{"formula": "Li7CuGa8Te16", "sg": "P-4", "case": "(100) face", "xc": "r2SCAN meta-GGA", "surface energy per unit area [J m⁻²]": 0.33}
{"formula": "Na14Cd3Sb4O20", "sg": "P1", "case": "(010) surface", "xc": "r2SCAN meta-GGA", "remark": "may be polar", "surface energy per unit area [J m⁻²]": 0.72}
{"formula": "CuBe4AlO6", "sg": "P63/mmc", "case": "(11-22) surface", "xc": "DFT (PBEsol)", "surface energy per unit area [J m⁻²]": 1.79}
{"formula": "AgRu(SO4)2", "sg": "C2/m", "case": "(001) face", "xc": "r2SCAN meta-GGA", "surface energy per unit area [J m⁻²]": 0.37}
{"formula": "CaIr2Al2", "sg": "I4/mmm", "case": "(100) face", "xc": "r2SCAN meta-GGA", "surface energy per unit area [J m⁻²]": 1.49}
{"formula": "MgTlAs", "sg": "P2_1/m", "case": "(001) face", "xc": "r2SCAN meta-GGA", "surface energy per unit area [J m⁻²]": 0.26}
{"formula": "ZnNi4O5", "sg": "C2/m", "case": "(31-2) surface", "xc": "r²SCAN+U", "surface energy per unit area [J m⁻²]": 1.07}
{"formula": "Ba10As2Se7", "sg": "P21/c", "case": "(10-1) surface", "xc": "r2SCAN meta-GGA", "surface energy per unit area [J m⁻²]": 0.39}
{"formula": "Ag2CrGe8Te11", "sg": "P1", "case": "(130) face", "xc": "r2SCAN meta-GGA", "surface energy per unit area [J m⁻²]": 0.28}
{"formula": "YMoN2", "sg": "Pnma", "case": "(111) face", "xc": "r2SCAN meta-GGA", "surface energy per unit area [J m⁻²]": 2.10}
{"formula": "In3P6N13", "sg": "R3m", "case": "(01-12) face", "xc": "r2SCAN meta-GGA", "remark": "may be polar", "surface energy per unit area [J m⁻²]": 1.82}
{"formula": "Hf2GeTe2", "sg": "R-3m", "case": "(0001) surface", "xc": "r²SCAN+D4", "surface energy per unit area [J m⁻²]": 0.15}